{"compound": "interstitial O atom close to the interface of amorphous HfO2 with single-layer MoS2", "system": "0.1 Å into the monolayer MoS2 from interface 1, bonded to 1 S at charge 0, bonded to 1 H + 1 Hf at charge -2", "method": "r2SCAN+rVV10", "remark": "one site in one model; the defect moves or rebonds away from this site; the same calculation in HSE06 missed its lab check", "(0/-2) charge transition level above the VBM of monolayer MoS2 [eV]": 1.15}
{"compound": "interstitial H near the interface of amorphous Al2O3 on monolayer MoS2", "system": "2.4 Å into the amorphous Al2O3 from interface 1, bonded to 1 O at charge +1, bonded to 1 H at charge -1", "method": "TASK", "remark": "one site in one model; one charge is only metastable; the defect moves or rebonds away from this site; its depth differs with its charge; the same calculation in HSE06 missed its lab check", "(+1/-1) charge transition level above the VBM of monolayer MoS2 [eV]": 2.52}
{"compound": "V_S center near the BN (hexagonal)/MoS2 (monolayer) interface", "system": "1.5 Å into the monolayer MoS2 from interface 1", "method": "r2SCAN+rVV10", "remark": "one site in one model; one charge is only metastable; includes a wider rearrangement of the stack; a broken-symmetry spin state; the same calculation in HSE06 missed its lab check", "(-1/-2) charge transition level above the VBM of monolayer MoS2 [eV]": 2.04}
{"compound": "O dangling bond backed by one Si near the amorphous SiO2/monolayer MoS2 interface", "system": "0.8 Å into the amorphous SiO2 from interface 2", "method": "TASK", "remark": "one site in one model; includes a wider rearrangement of the stack; the same calculation in HSE06 missed its lab check", "(+1/-1) charge transition level above the VBM of monolayer MoS2 [eV]": 0.48}